Calculated properties

Q: What does HSE06 on r²SCAN geometries give for a Ga atom (bonded to 5 O; 3.63 Å from the defect) at an O vacancy (charge 0; the missing O was bonded to 2 Ga and 1 Zn; nearest metals Ga at 1.4 Å, Ga at 1.6 Å, Zn at 2.4 Å, Ga at 3.1 Å and Ga at 3.3 Å) in amorphous Ga-Zn-O with Ga:Zn = 2:1 (remark: such values missed their lab check; a learned potential made the glass)?
A: The quadrupole interaction constant C_Q of the ⁷¹Ga nucleus is 12.0 MHz.

Task: estimate the HSE06 on r²SCAN geometries result for a Ga atom (bonded to 5 O; 3.50 Å from the defect) at an O vacancy with one H 3.0 Å away (charge -1; as H on metal; the missing O was bonded to 3 Ga; the metals nearest to the vacant site are Ga at 1.0 Å, Ga at 1.8 Å, Ga at 2.5 Å, Ga at 3.0 Å and Ga at 3.2 Å) in am-Ga2O3 (remark: such values missed their lab check; a learned potential made the glass; metals trap two of the electrons; includes a lasting rearrangement of the glass).
Answer: quadrupole interaction constant C_Q of the ⁷¹Ga nucleus -21.9 MHz

Task: estimate the r2SCAN meta-GGA result for a Ga atom (bonded to 4 O; 3.23 Å from the defect) at interstitial H (charge -1; as a hydroxyl; nearest metals Ga at 2.4 Å, Ga at 2.5 Å, Ga at 2.8 Å, In at 2.9 Å and In at 3.2 Å) in amorphous In-Ga oxide (In:Ga = 1:2) (remark: such values missed their lab check; a learned potential made the glass; metals trap two of the electrons, and in HSE06 such forms are almost never as stable as charge +1; includes a lasting rearrangement of the glass).
Answer: quadrupole interaction constant C_Q of the ⁷¹Ga nucleus -13.6 MHz and electric field gradient asymmetry parameter 0.65

Q: What does HSE06 on r²SCAN geometries give for a Ga atom (with a share of the trapped electrons; neighbours O at 1.87, 1.89 and 1.90 Å; nearest metal Ga at 2.54 Å; 1.51 Å from the defect) at an O vacancy (charge 0; the missing O was bonded to 3 Ga; nearest metals Ga at 1.5 Å, Ga at 1.9 Å, Ga at 2.1 Å, Zn at 3.2 Å and Zn at 3.6 Å) in amorphous Ga-Zn oxide (Ga:Zn = 1:1) (remark: such values missed their lab check; a learned potential made the glass; includes a lasting rearrangement of the glass)?
A: The quadrupole interaction constant C_Q of the ⁷¹Ga nucleus is -13.7 MHz and the electric field gradient asymmetry parameter is 0.57.

Q: What does r2SCAN meta-GGA give for a Ga atom (bonded to 5 O; to 4 O without the defect; 2.50 Å from the defect) at an O vacancy (charge +2; the missing O was bonded to 3 In and 1 Ga; nearest metals In at 2.4 Å, In at 2.5 Å, In at 2.5 Å, Ga at 2.5 Å and Ga at 3.2 Å) in non-crystalline In–Ga–Zn oxide with [In]:[Ga]:[Zn] = 1:4:1 (remark: such values missed their lab check; a learned potential made the glass; includes a lasting rearrangement of the glass)?
A: The quadrupole interaction constant C_Q of the ⁷¹Ga nucleus is 25.3 MHz and the electric field gradient asymmetry parameter is 0.22.

Q: What does LAK on r²SCAN geometries give for a Ga atom (bonded to 4 O; 3.33 Å from the defect) at an O vacancy holding one H (charge -1; as H on metal; the missing O was bonded to 2 In and 1 Zn; nearest metals In at 1.5 Å, In at 1.8 Å, Zn at 2.1 Å, Ga at 3.3 Å and Zn at 3.5 Å) in amorphous InGaZnO4 of low density (5.24 g/cm³) (remark: such values missed their lab check; a learned potential made the glass; it may ionize in a larger cell; metals trap two of the electrons, and in HSE06 such forms are almost never as stable as charge +1)?
A: The quadrupole interaction constant C_Q of the ⁷¹Ga nucleus is 25.8 MHz.

Q: What does LAK on r²SCAN geometries give for a Ga atom (bonded to 4 O; 3.28 Å from the defect) at an O vacancy (charge 0; the missing O was bonded to 3 Ga; nearest metals Ga at 1.6 Å, Ga at 1.7 Å, Ga at 2.3 Å, Ga at 3.2 Å and Ga at 3.3 Å) in amorphous Ga-Zn-O with Ga:Zn = 5:1 (remark: such values missed their lab check; a learned potential made the glass; includes a lasting rearrangement of the glass)?
A: The quadrupole interaction constant C_Q of the ⁷¹Ga nucleus is -20.1 MHz.

Task: estimate the r²SCAN with semicore states result for a Ga atom (bonded to 4 O at 1.84 to 1.87 Å) (the lower in coupling of 2 such) in non-crystalline In–Ga–Zn oxide with [In]:[Ga]:[Zn] = 2:3:1 (no defects, quench #5) (remark: such values missed their lab check; a learned potential made the glass).
Answer: quadrupole interaction constant C_Q of the ⁷¹Ga nucleus -13.6 MHz

Q: What does r2SCAN meta-GGA give for a Ga atom (bonded to 4 O; to 5 O without the defect; 2.18 Å from the defect) at an O vacancy with two H 4.2 and 7.2 Å away (charge +2; as one H on metal and a hydroxyl; the missing O was bonded to 3 Ga; the metals nearest to the vacant site are Ga at 1.9 Å, Ga at 2.2 Å, Ga at 2.3 Å, Ga at 3.0 Å and Ga at 3.0 Å) in amorphous In-Ga-O with In:Ga = 1:5 (remark: such values missed their lab check; a learned potential made the glass)?
A: The quadrupole interaction constant C_Q of the ⁷¹Ga nucleus is -13.8 MHz and the electric field gradient asymmetry parameter is 0.30.

Q: What does r2SCAN meta-GGA give for a Ga atom (bonded to 5 O; 3.61 Å from the defect) at interstitial H (charge -1; as a hydroxyl; nearest metals Zn at 2.4 Å, Zn at 2.6 Å, Zn at 2.6 Å, Zn at 2.6 Å and Zn at 2.7 Å) in amorphous Ga-Zn oxide (Ga:Zn = 1:2) (remark: such values missed their lab check; a learned potential made the glass; metals trap two of the electrons, and in HSE06 such forms are almost never as stable as charge +1; includes a lasting rearrangement of the glass)?
A: The quadrupole interaction constant C_Q of the ⁷¹Ga nucleus is -7.6 MHz and the electric field gradient asymmetry parameter is 0.79.

Q: What does r2SCAN meta-GGA give for a Ga atom (with a share of the trapped electrons; neighbours O at 1.83, 1.94 and 1.98 Å; nearest metal In at 2.72 Å; 3.02 Å from the defect) at an O vacancy (charge 0; the missing O was bonded to 2 In, 1 Ga and 1 Zn; nearest metals In at 2.3 Å, In at 2.4 Å, Zn at 2.5 Å, Ga at 3.0 Å and Zn at 3.2 Å) in amorphous In-Ga-Zn oxide (In:Ga:Zn = 2:1:3) (remark: such values missed their lab check; a learned potential made the glass)?
A: The quadrupole interaction constant C_Q of the ⁷¹Ga nucleus is 25.1 MHz and the electric field gradient asymmetry parameter is 0.83.

Task: estimate the LAK on r²SCAN geometries result for a Ga atom (neighbours O at 1.80, 1.83 and 1.86 Å; H at 1.59 Å; nearest metal Ga at 3.03 Å; 1.59 Å from the defect) at an O vacancy holding two H (charge 0; as two H on metals; the missing O was bonded to 2 Ga and 1 Zn; nearest metals Ga at 1.6 Å, Ga at 2.1 Å, Zn at 2.1 Å, Ga at 3.2 Å and In at 3.5 Å) in amorphous In-Ga-Zn oxide (In:Ga:Zn = 10:1:1) (remark: such values missed their lab check; a learned potential made the glass; includes a lasting rearrangement of the glass).
Answer: quadrupole interaction constant C_Q of the ⁷¹Ga nucleus 9.3 MHz and electric field gradient asymmetry parameter 0.84

Q: What does r2SCAN meta-GGA give for a Ga atom (bonded to 4 O; to 5 O without the defect; 3.95 Å from the defect) at an O vacancy with one H 2.1 Å away (charge -1; as H on metal; the missing O was bonded to 2 In and 1 Ga; the metals nearest to the vacant site are Ga at 1.6 Å, In at 2.0 Å, In at 2.2 Å, In at 3.7 Å and Ga at 3.7 Å) in amorphous In-Ga oxide (In:Ga = 1:1) (remark: such values missed their lab check; a learned potential made the glass; it may ionize in a larger cell; metals trap two of the electrons, and in HSE06 such forms are almost never as stable as charge +1)?
A: The quadrupole interaction constant C_Q of the ⁷¹Ga nucleus is 20.9 MHz and the electric field gradient asymmetry parameter is 0.54.

Q: What does HSE06 on r²SCAN geometries give for a Ga atom (bonded to 4 O; 3.35 Å from the defect) at an O vacancy (charge +2; the missing O was bonded to 2 In and 2 Zn; nearest metals Zn at 1.8 Å, In at 2.3 Å, In at 2.3 Å, Zn at 2.8 Å and Ga at 3.3 Å) in non-crystalline In–Ga–Zn oxide with [In]:[Ga]:[Zn] = 1:1:2 (remark: such values missed their lab check; a learned potential made the glass; the sign means little, as η is near 1)?
A: The quadrupole interaction constant C_Q of the ⁷¹Ga nucleus is 19.9 MHz.

Task: estimate the LAK on r²SCAN geometries result for a Ga atom (bonded to 5 O; to 4 O without the defect; 3.25 Å from the defect) at an O vacancy (charge +2; the missing O was bonded to 2 In and 1 Ga; nearest metals Ga at 2.0 Å, In at 2.3 Å, In at 2.5 Å, Ga at 2.7 Å and In at 3.0 Å) in amorphous In-Ga oxide (In:Ga = 2:1) (remark: such values missed their lab check; a learned potential made the glass; the sign means little, as η is near 1).
Answer: quadrupole interaction constant C_Q of the ⁷¹Ga nucleus -21.6 MHz

Q: What does r2SCAN meta-GGA give for a Ga atom (bonded to 4 O; 3.40 Å from the defect) at an O vacancy holding one H (charge -1; as H on metal; the missing O was bonded to 1 In, 1 Ga and 1 Zn; nearest metals Zn at 1.7 Å, Ga at 1.9 Å, In at 2.6 Å, Ga at 3.0 Å and Ga at 3.4 Å) in non-crystalline In–Ga–Zn oxide with [In]:[Ga]:[Zn] = 1:2:1 (remark: such values missed their lab check; a learned potential made the glass; it may ionize in a larger cell; metals trap two of the electrons, and in HSE06 such forms are almost never as stable as charge +1)?
A: The quadrupole interaction constant C_Q of the ⁷¹Ga nucleus is 8.6 MHz and the electric field gradient asymmetry parameter is 0.86.

Q: What does LAK on r²SCAN geometries give for a Ga atom (bonded to 5 O; 3.86 Å from the defect) at an O vacancy (charge 0; the missing O was bonded to 1 In and 2 Ga; nearest metals Ga at 1.6 Å, Ga at 1.8 Å, In at 2.5 Å, Ga at 3.0 Å and Zn at 3.2 Å) in amorphous In-Ga-Zn oxide (In:Ga:Zn = 1:3:2) (remark: such values missed their lab check; a learned potential made the glass)?
A: The quadrupole interaction constant C_Q of the ⁷¹Ga nucleus is 23.1 MHz.

Q: What does HSE06 on r²SCAN geometries give for a Ga atom (bonded to 4 O; 2.76 Å from the defect) at an O vacancy holding two H (charge +2; as one H on metal and a hydroxyl; the missing O was bonded to 2 In and 1 Ga; nearest metals In at 2.0 Å, In at 2.1 Å, Ga at 2.8 Å, Ga at 3.0 Å and Ga at 3.4 Å) in non-crystalline In–Ga–Zn oxide with [In]:[Ga]:[Zn] = 3:2:1 (remark: such values missed their lab check; a learned potential made the glass)?
A: The quadrupole interaction constant C_Q of the ⁷¹Ga nucleus is 13.2 MHz.

Task: estimate the LAK on r²SCAN geometries result for a Ga atom (bonded to 5 O; 3.83 Å from the defect) at an O vacancy holding one H (charge -1; as H on metal; the missing O was bonded to 2 In and 2 Zn; nearest metals In at 2.0 Å, Zn at 2.0 Å, In at 2.1 Å, Zn at 2.3 Å and Ga at 3.4 Å) in non-crystalline In–Ga–Zn oxide with [In]:[Ga]:[Zn] = 2:1:2 (remark: such values missed their lab check; a learned potential made the glass; it may ionize in a larger cell; metals trap two of the electrons, and in HSE06 such forms are almost never as stable as charge +1; the sign means little, as η is near 1).
Answer: quadrupole interaction constant C_Q of the ⁷¹Ga nucleus -15.9 MHz